Calculated properties

compound  functional  unrelaxed work of adhesion [J/m^2]  equilibrium interlayer distance deq [Å]  contact work function [eV]  vacuum level shift on adding the 2D layer [eV]
NbC (100) contact to ML α-In2Se3 (tetrahedral In down)  r²SCAN+rVV10  0.494  3.12  3.65  1.68